an O vacancy near the interface of nitrided SiO2 on the polar faces of 4H-SiC, 0.9 Å into the amorphous SiO2 from interface 1, the Si face, (0001), of 4H-SiC against nitrided SiO2; r²SCAN (remark: one site in one model; one charge is only metastable; the same calculation in HSE06 missed its lab check); +2/0 CTL referenced to the 4H-SiC VBM: -0.13 eV; +1/0 CTL referenced to the 4H-SiC VBM: -0.26 eV